First-principles data

crystal	symmetry	functional	hole mass (in the ab plane) [m_e]
AmIF	P4/nmm	r2SCAN+rVV10	34